MoBr₂(ads) → MoBr(ads) + Br(ads) on the Mo(111) surface by harmonic transition-state theory on rev-vdW-DF2 (remark: this method missed its lab check on barriers; the saddle is mainly another motion than the bond's breaking) => log10 of the forward rate constant in s⁻¹ (200 °C) 10.4, log10 of the forward rate constant in s⁻¹ (300 °C) 10.8, log10 of the forward rate constant in s⁻¹ (400 °C) 11.1, log10 of the backward rate constant in s⁻¹ (300 °C, per site at unit coverages) 9.2
CH₃NC(CH₃)NCH(ads) → CH₃NC(CH₃)NC(ads) + H(ads) on the Ni(111) surface by harmonic transition-state theory on r2SCAN+rVV10//rev-vdW-DF2 (remark: the same calculation in rev-vdW-DF2 missed its lab check on barriers) => log10 of the forward rate constant in s⁻¹ (200 °C) 7.6, log10 of the forward rate constant in s⁻¹ (300 °C) 8.6, log10 of the forward rate constant in s⁻¹ (400 °C) 9.3, log10 of the backward rate constant in s⁻¹ (300 °C, per site at unit coverages) 5.9
reaction Sc(MeCp)3* → Sc(MeCp)2* + (MeCp)* on Al/Sc-terminated Al3Sc(111) by harmonic transition-state theory on RPBE//rev-vdW-DF2 (remark: only an estimate, as no saddle converged) => log10 of the forward rate constant in s⁻¹ (200 °C) -1.2, log10 of the forward rate constant in s⁻¹ (300 °C) 1.2, log10 of the forward rate constant in s⁻¹ (400 °C) 2.9, log10 of the backward rate constant in s⁻¹ (300 °C, per site at unit coverages) 0.0, log10 of the reaction probability per collision from the gas (300 °C) -17.2
reaction Ru(acac)(CO)2* → Ru(acac)(CO)* + CO* on Ru(0001), acac: acetylacetonate by harmonic transition-state theory on RPBE//rev-vdW-DF2 => log10 of the forward rate constant in s⁻¹ (200 °C) 13.0, log10 of the forward rate constant in s⁻¹ (300 °C) 13.1, log10 of the forward rate constant in s⁻¹ (400 °C) 13.1, log10 of the backward rate constant in s⁻¹ (300 °C, per site at unit coverages) 3.2
CH₄* → CH₃* + H* on the Si-terminated Mo₅Si₃(110) surface by harmonic transition-state theory on r2SCAN+rVV10//rev-vdW-DF2 (remark: the same calculation in rev-vdW-DF2 missed its lab check on barriers) => log10 of the forward rate constant in s⁻¹ (200 °C) -0.3, log10 of the forward rate constant in s⁻¹ (300 °C) 1.4, log10 of the forward rate constant in s⁻¹ (400 °C) 2.6, log10 of the backward rate constant in s⁻¹ (300 °C, per site at unit coverages) 0.9, log10 of the reaction probability per collision from the gas (300 °C) -9.7
Langmuir–Hinshelwood step AlH₃Cl* + WCl₄* → WHCl₄* + AlH₂Cl* on W(110) by harmonic transition-state theory on optB88-vdW//rev-vdW-DF2 (remark: the same calculation in rev-vdW-DF2 missed its lab check on barriers; only an estimate, as no saddle converged) => log10 of the forward rate constant in s⁻¹ (200 °C, per site at unit coverages) 4.9, log10 of the forward rate constant in s⁻¹ (300 °C, per site at unit coverages) 6.3, log10 of the forward rate constant in s⁻¹ (400 °C, per site at unit coverages) 7.3, log10 of the backward rate constant in s⁻¹ (300 °C, per site at unit coverages) 6.8
CH₄(ads) → CH₃(ads) + H(ads) on the Rh(211) surface by harmonic transition-state theory on optB88-vdW//rev-vdW-DF2 (remark: the same calculation in rev-vdW-DF2 missed its lab check on barriers) => log10 of the forward rate constant in s⁻¹ (200 °C) 7.8, log10 of the forward rate constant in s⁻¹ (300 °C) 8.5, log10 of the forward rate constant in s⁻¹ (400 °C) 9.1, log10 of the backward rate constant in s⁻¹ (300 °C, per site at unit coverages) 7.2, log10 of the reaction probability per collision from the gas (300 °C) -2.9
dissociation of adsorbed CH₃N(CH₃)CH₂CHN(CH₂)CH₃ into adsorbed CH₃N(CH₃)CH₂CHN(CH)CH₃ and H on the Al/Co-terminated CoAl(110) surface by harmonic transition-state theory on rev-vdW-DF2 (remark: this method missed its lab check on barriers) => log10 of the forward rate constant in s⁻¹ (200 °C) 9.2, log10 of the forward rate constant in s⁻¹ (300 °C) 9.9, log10 of the forward rate constant in s⁻¹ (400 °C) 10.5, log10 of the backward rate constant in s⁻¹ (300 °C, per site at unit coverages) 4.4
the reaction SiHN(CH3)2* → SiN(CH3)2* + H* on Si-terminated C54-TiSi2(111) by harmonic transition-state theory on r2SCAN+rVV10//rev-vdW-DF2 (remark: the same calculation in rev-vdW-DF2 missed its lab check on barriers) => log10 of the forward rate constant in s⁻¹ (200 °C) 7.9, log10 of the forward rate constant in s⁻¹ (300 °C) 8.8, log10 of the forward rate constant in s⁻¹ (400 °C) 9.4, log10 of the backward rate constant in s⁻¹ (300 °C, per site at unit coverages) 10.1
decomposition of adsorbed Ti(C₆H₆)(NH₃) to adsorbed Ti(NH₃) and adsorbed C₆H₆ on N/Ti-terminated TiN(100) by harmonic transition-state theory on rev-vdW-DF2 (remark: this method missed its lab check on barriers) => log10 of the forward rate constant in s⁻¹ (200 °C) -3.3, log10 of the forward rate constant in s⁻¹ (300 °C) -0.1, log10 of the forward rate constant in s⁻¹ (400 °C) 2.2, log10 of the backward rate constant in s⁻¹ (300 °C, per site at unit coverages) 11.9
hfac ligand transfer from SiH₃OC(CF₃)(CHC(CF₃)(O))* to the Cu(111) surface to give SiH₃*, hfac: hexafluoroacetylacetonate by harmonic transition-state theory on optB88-vdW//rev-vdW-DF2 (remark: the same calculation in rev-vdW-DF2 missed its lab check on barriers; it probably has a faster way to split) => log10 of the forward rate constant in s⁻¹ (200 °C) 6.2, log10 of the forward rate constant in s⁻¹ (300 °C) 7.3, log10 of the forward rate constant in s⁻¹ (400 °C) 8.2, log10 of the backward rate constant in s⁻¹ (300 °C, per site at unit coverages) 7.6, log10 of the reaction probability per collision from the gas (300 °C) -3.1
the reaction C2H5* → CH3CH* + H* on Co/Si-terminated CoSi2(110) by harmonic transition-state theory on RPBE//rev-vdW-DF2 => log10 of the forward rate constant in s⁻¹ (200 °C) 7.2, log10 of the forward rate constant in s⁻¹ (300 °C) 8.2, log10 of the forward rate constant in s⁻¹ (400 °C) 8.8, log10 of the backward rate constant in s⁻¹ (300 °C, per site at unit coverages) 8.4